First-principles data

| compound | space group | case | theory | remark | result | measured |
|---|---|---|---|---|---|---|
| tetragonal YCu<sub>2</sub>Ge<sub>2</sub> | No. 139 | - | r2SCAN | - | ρ<sub>calc</sub> 7.19 g/cc; decomposition energy ΔE<sub>d</sub> (compound minus competing phases) -46 meV atom⁻¹; cohesion energy 4.49 eV per atom; density of states at the Fermi level 0.22 per eV per atom | - |
| Sn<sub>0.125</sub>Ge<sub>0.875</sub>/Ge<sub>0.84375</sub>Si<sub>0.15625</sub> interface (substrate: Si<sub>0.5</sub>Ge<sub>0.5</sub>(001)) | - | - | HSE06 + spin-orbit coupling | - | conduction band step from Sn0.125Ge0.875 to Ge0.84375Si0.15625 0.0800 eV; valence band step from Ge0.84375Si0.15625 to Sn0.125Ge0.875 0.420 eV; computed band gap E<sub>g</sub> of Ge0.84375Si0.15625 0.794 eV | - |
| IrTe<sub>2</sub>/single-layer MoSe<sub>2</sub> | - | - | r2SCAN+rVV10 | - | unrelaxed work of separation W<sub>sep</sub> 0.343 J/m²; height of the monolayer above the substrate surface 3.38 Å; contact work function 5.08 eV; sheet-induced vacuum level shift -0.287 eV | - |
| Zr2Ga3 | Fdd2 | (111) surface | r2SCAN | - | specific surface energy 1.77 J/m² | - |
| Pd(001) on TiO2(001) (anatase structure) | - | - | r2SCAN+rVV10 with HSE06 band edges | - | electron injection barrier 0.646 eV | Pd on TiO2: Schottky barrier for electrons 0.67 eV (initial value in air, before hydrogen exposure) |
| 2D heterostructure WTeS/ZrS<sub>2</sub> | - | - | r2SCAN+rVV10 | - | adhesion energy 15.6 meV/Å^2; vdW gap width 3.33 Å; interfacial dipole shift -0.0482 eV | - |
| R-3m RbTbSe2(0001) on I4/mmm Ba2ZrS4(001) | - | - | r2SCAN+rVV10 with HSE06 band edges | 4f levels left out | valence band step from Ba<sub>2</sub>ZrS<sub>4</sub> to RbTbSe<sub>2</sub> 1.51 eV; conduction band step from Ba<sub>2</sub>ZrS<sub>4</sub> to RbTbSe<sub>2</sub> 2.69 eV | - |
| I41/a BaWO4(001) on Cmcm Sr3Sn2O7(100) | - | - | r2SCAN+rVV10 | - | interfacial work of separation 0.906 J/m²; shortest interfacial contact distance 2.44 Å; interface dipole (ID) 1.46 eV | - |
| Sn (100)/Ta-terminated tungsten carbide-structured TaN (10−12) interface | - | - | r2SCAN+rVV10 | - | interfacial work of separation 2.86 J/m²; contact angle θ 0 degrees; interfacial spacing d 2.02 Å | - |
| Pmc21 InGaN2(100) [wurtzite (11-20)] on I41/amd BaCu2O2(001), fit 2 | - | - | r2SCAN+rVV10 | - | interfacial work of separation 2.53 J/m²; shortest interfacial contact distance 1.85 Å; interface dipole (ID) 1.76 eV | - |
| R-3m BaSiF<sub>6</sub> (11-20)/P-3m1 CaZn<sub>2</sub>P<sub>2</sub> (0001) heterointerface | - | - | r2SCAN+rVV10 with HSE06 band edges | - | valence band step from CaZn<sub>2</sub>P<sub>2</sub> to BaSiF<sub>6</sub> -6.06 eV; conduction band step from CaZn<sub>2</sub>P<sub>2</sub> to BaSiF<sub>6</sub> 2.76 eV | - |
| CdSe (0001) covered by Cd | - | - | r2SCAN with HSE06 band edges | this method failed a lab check: a barrier's change between two contacts on one III–V crystal; this method failed a lab check: a barrier's change between two nitrides or other such compounds on Si or Ge | electron injection barrier -0.0890 eV; hole injection barrier 1.50 eV | - |
| TiN (001)/TaN-terminated tungsten carbide-structured TaN (10−11) interface | - | - | r2SCAN+rVV10 | - | interfacial work of separation 2.21 J/m²; W<sub>adh</sub> (upper limit 2 × metal surface energy) 2.21 J/m²; contact angle θ 76.0 degrees; interfacial spacing d 2.18 Å | - |
| F-43m AlP(110) on Ia-3 Y2O3(110) | - | - | r2SCAN+rVV10 | - | interfacial work of separation 2.09 J/m²; shortest interfacial contact distance 1.79 Å; interface dipole (ID) 3.26 eV | - |
| I4/mmm Sr<sub>3</sub>Ti<sub>2</sub>O<sub>7</sub> (001) deposited on P4<sub>2</sub>/mnm SnO<sub>2</sub> (100) | - | - | r2SCAN+rVV10 | - | interfacial work of separation 0.560 J/m²; shortest interfacial contact distance 2.65 Å; interface dipole (ID) -1.92 eV | - |
| Pmmn RuB<sub>2</sub> (110)/Pnnm InS (100) Schottky contact | - | - | r2SCAN+rVV10 with HSE06 band edges | this method failed a lab check: a barrier's change between two metals on one substrate | electron injection barrier -0.0886 eV; hole injection barrier 1.98 eV | - |